Calculated properties

Task: estimate the GGA-PBEsol result for Sr3Al2SnGe (space group Imm2).
Answer: bulk modulus B 41 GPa

Task: estimate the GGA-PBEsol result for B2 LuHg.
Answer: bulk modulus B 82 GPa

Task: estimate the GGA-PBEsol result for In5P2As2Sb (space group Cm).
Answer: bulk modulus B 56 GPa

Q: What does HSE06+D3(BJ) give for CrIrTe (space group Cmcm)?
A: The bulk modulus B is 90 GPa.

Task: estimate the GGA-PBEsol result for NiPbO3 (space group R-3).
Answer: bulk modulus B 32 GPa

Task: estimate the HSE result for Pd2P (space group Fm-3m).
Answer: bulk modulus B 174 GPa

Q: What does MACE-MPA-0 (machine-learned potential) give for Cd3SbBr3 (space group Pm)?
A: The bulk modulus B is 13 GPa.

Task: estimate the HSE result for Au2ZnSiSe2S2 (space group C2) (remark: doubtful: it relaxed to a cell whose proportions differ from the given one's by over 8%).
Answer: bulk modulus B 35 GPa